* La2RhNiB2N2 (P-4m2): DFT-HSE06 electronic DOS in a window of about ±0.2 eV centered on the Fermi energy 0.210 states/eV per atom, Hill shear modulus 81.90 GPa, Young's modulus E in the Hill approximation 211.7 GPa, single-crystal elastic constant C11 254.2 GPa, single-crystal elastic constant C12 119.7 GPa, single-crystal elastic constant C13 121.1 GPa
* monoclinic C3Lu2Mo2 (C2/m), under biaxial strain of -1.5% in the (001) plane: OFR2 electronic DOS in a window of about ±0.2 eV centered on the Fermi energy 0.304 states/eV per atom